We ran r²SCAN+rVV10 on La2AgGaTe5 [Cmc21] and found that its modulus of rigidity is 21.3 GPa, its Young's modulus of elasticity is 55.6 GPa, its Poisson ratio is 0.31, its calculated density is 6.65 g cm⁻³, its bulk modulus under hydrostatic loading is 47.5 GPa and its universal anisotropy index (5G_V/GR + KV/KR − 6) is 0.14.

When LaCuGaAl2 [Imm2] is calculated with DFT-r2SCAN, the modulus of rigidity is 54.6 GPa, the Young's modulus of elasticity is 135 GPa, the Poisson ratio is 0.24, the calculated density is 5.59 g cm⁻³, the bulk modulus under hydrostatic loading is 85.5 GPa and the universal anisotropy index (5G_V/GR + KV/KR − 6) is 0.43.

When monoclinic YSrBa2O4 [P2/m] is calculated with DFT-r2SCAN, the modulus of rigidity is 55.1 GPa, the Young's modulus of elasticity is 139 GPa, the Poisson ratio is 0.26, the calculated density is 6.01 g cm⁻³, the bulk modulus under hydrostatic loading is 97.8 GPa and the universal anisotropy index (5G_V/GR + KV/KR − 6) is 0.04.

We ran DFT-r2SCAN on tetragonal AgMgCa4 [P4/mmm] and found that its modulus of rigidity is 12.6 GPa, its Young's modulus of elasticity is 32.3 GPa, its Poisson ratio is 0.28, its calculated density is 2.46 g cm⁻³, its bulk modulus under hydrostatic loading is 24.8 GPa and its universal anisotropy index (5G_V/GR + KV/KR − 6) is 0.54.

We ran DFT-r2SCAN on SrMoON2 [P1] and found that its modulus of rigidity is 67.3 GPa, its Young's modulus of elasticity is 171 GPa, its Poisson ratio is 0.27, its calculated density is 5.78 g cm⁻³, its bulk modulus under hydrostatic loading is 118 GPa and its universal anisotropy index (5G_V/GR + KV/KR − 6) is 1.2.

We ran DFT-r2SCAN on cubic CuY8Se7 [Fm-3m] and found that its modulus of rigidity is 39.9 GPa, its Young's modulus of elasticity is 101 GPa, its Poisson ratio is 0.27, its calculated density is 5.73 g cm⁻³, its bulk modulus under hydrostatic loading is 73.8 GPa and its universal anisotropy index (5G_V/GR + KV/KR − 6) is 1.4.

We ran DFT-r2SCAN on HfRh8 [I4/mmm] and found that its modulus of rigidity is 134 GPa, its Young's modulus of elasticity is 342 GPa, its Poisson ratio is 0.28, its calculated density is 12.9 g cm⁻³, its bulk modulus under hydrostatic loading is 257 GPa and its universal anisotropy index (5G_V/GR + KV/KR − 6) is 0.45.

We ran DFT-r2SCAN on pekovite (SrSi2B2O8) and found that its modulus of rigidity is 62.6 GPa, its Young's modulus of elasticity is 155 GPa, its Poisson ratio is 0.24, its calculated density is 3.37 g cm⁻³, its bulk modulus under hydrostatic loading is 90.5 GPa and its universal anisotropy index (5G_V/GR + KV/KR − 6) is 0.72.

When tetragonal PdTiZr [I4mm] is calculated with DFT-r2SCAN, the modulus of rigidity is 43.3 GPa, the Young's modulus of elasticity is 117 GPa, the Poisson ratio is 0.36, the calculated density is 7.55 g cm⁻³, the bulk modulus under hydrostatic loading is 137 GPa and the universal anisotropy index (5G_V/GR + KV/KR − 6) is 2.5.

When monoclinic manganese(III) metaphosphate [Cc] is calculated with r²SCAN+U, the modulus of rigidity is 30.1 GPa, the Young's modulus of elasticity is 75.0 GPa, the Poisson ratio is 0.25, the calculated density is 2.68 g cm⁻³, the bulk modulus under hydrostatic loading is 47.9 GPa and the universal anisotropy index (5G_V/GR + KV/KR − 6) is 1.5.

We ran DFT-r2SCAN on InF3 [Pnma] and found that its modulus of rigidity is 22.2 GPa, its Young's modulus of elasticity is 47.6 GPa, its Poisson ratio is 0.07, its calculated density is 4.61 g cm⁻³, its bulk modulus under hydrostatic loading is 17.1 GPa and its universal anisotropy index (5G_V/GR + KV/KR − 6) is 4.0. In the lab, InF3 (hexagonal, R-3c) shows a density of 4.39 g/cm³ (298 K).

We ran r²SCAN+U on monoclinic MnAsO4·H2O [C2/c] and found that its modulus of rigidity is 34.1 GPa, its Young's modulus of elasticity is 86.7 GPa, its Poisson ratio is 0.27, its calculated density is 3.66 g cm⁻³, its bulk modulus under hydrostatic loading is 58.0 GPa and its universal anisotropy index (5G_V/GR + KV/KR − 6) is 0.69.

When TaNbRuPt [Pmmm] is calculated with DFT-r2SCAN, the modulus of rigidity is 96.5 GPa, the Young's modulus of elasticity is 258 GPa, the Poisson ratio is 0.33, the calculated density is 14.9 g cm⁻³, the bulk modulus under hydrostatic loading is 257 GPa and the universal anisotropy index (5G_V/GR + KV/KR − 6) is 1.0.

When tetragonal AlInAu2La [P4/nmm] is calculated with DFT-r2SCAN, the modulus of rigidity is 31.0 GPa, the Young's modulus of elasticity is 83.8 GPa, the Poisson ratio is 0.35, the calculated density is 10 g cm⁻³, the bulk modulus under hydrostatic loading is 94.1 GPa and the universal anisotropy index (5G_V/GR + KV/KR − 6) is 0.44.

When cubic IrFe4Ta [F-43m] is calculated with DFT-r2SCAN, the modulus of rigidity is 93.5 GPa, the Young's modulus of elasticity is 244 GPa, the Poisson ratio is 0.30, the calculated density is 12.8 g cm⁻³, the bulk modulus under hydrostatic loading is 208 GPa and the universal anisotropy index (5G_V/GR + KV/KR − 6) is 0.18.

We ran DFT-r2SCAN on Y3RhIr2Zn2In [Amm2] and found that its modulus of rigidity is 36.6 GPa, its Young's modulus of elasticity is 99.3 GPa, its Poisson ratio is 0.36, its calculated density is 9.39 g cm⁻³, its bulk modulus under hydrostatic loading is 116 GPa and its universal anisotropy index (5G_V/GR + KV/KR − 6) is 0.59.

We ran DFT-r2SCAN on orthorhombic NiScGe2 [Immm] and found that its modulus of rigidity is 54.2 GPa, its Young's modulus of elasticity is 141 GPa, its Poisson ratio is 0.30, its calculated density is 6.42 g cm⁻³, its bulk modulus under hydrostatic loading is 119 GPa and its universal anisotropy index (5G_V/GR + KV/KR − 6) is 0.63.

When orthorhombic Zn5AuCu6 [Immm] is calculated with DFT-r2SCAN, the modulus of rigidity is 34.3 GPa, the Young's modulus of elasticity is 95.1 GPa, the Poisson ratio is 0.39, the calculated density is 9.78 g cm⁻³, the bulk modulus under hydrostatic loading is 140 GPa and the universal anisotropy index (5G_V/GR + KV/KR − 6) is 15.

We ran DFT-r2SCAN on Hf3Rh2PdGaAl2 [Amm2] and found that its modulus of rigidity is 58.4 GPa, its Young's modulus of elasticity is 157 GPa, its Poisson ratio is 0.34, its calculated density is 10.6 g cm⁻³, its bulk modulus under hydrostatic loading is 160 GPa and its universal anisotropy index (5G_V/GR + KV/KR − 6) is 2.2.

We ran DFT-r2SCAN on B2 AlY and found that its modulus of rigidity is 38.2 GPa, its Young's modulus of elasticity is 96.1 GPa, its Poisson ratio is 0.26, its calculated density is 4.12 g cm⁻³, its bulk modulus under hydrostatic loading is 66.2 GPa and its universal anisotropy index (5G_V/GR + KV/KR − 6) is 3.8. Experiment gives AlY (Cmcm) a density of 3.921 g/cm³ (X-ray density).

When tetragonal AgLa5 [P4/mmm] is calculated with DFT-r2SCAN, the modulus of rigidity is 16.6 GPa, the Young's modulus of elasticity is 42.1 GPa, the Poisson ratio is 0.27, the calculated density is 6.36 g cm⁻³, the bulk modulus under hydrostatic loading is 30.2 GPa and the universal anisotropy index (5G_V/GR + KV/KR − 6) is 1.4.

We ran r²SCAN+rVV10 on C3H10N10O [P-1] and found that its modulus of rigidity is 8.5 GPa, its Young's modulus of elasticity is 22.0 GPa, its Poisson ratio is 0.30, its calculated density is 1.65 g cm⁻³, its bulk modulus under hydrostatic loading is 14.2 GPa and its universal anisotropy index (5G_V/GR + KV/KR − 6) is 3.5.

When Ni5Cu6 [C2/m] is calculated with DFT-r2SCAN, the modulus of rigidity is 75.0 GPa, the Young's modulus of elasticity is 198 GPa, the Poisson ratio is 0.32, the calculated density is 9.31 g cm⁻³, the bulk modulus under hydrostatic loading is 186 GPa and the universal anisotropy index (5G_V/GR + KV/KR − 6) is 1.5.

We ran DFT-r2SCAN on tetragonal GaRu3Mo2 [P4/mmm] and found that its modulus of rigidity is 107 GPa, its Young's modulus of elasticity is 284 GPa, its Poisson ratio is 0.33, its calculated density is 11 g cm⁻³, its bulk modulus under hydrostatic loading is 272 GPa and its universal anisotropy index (5G_V/GR + KV/KR − 6) is 1.0.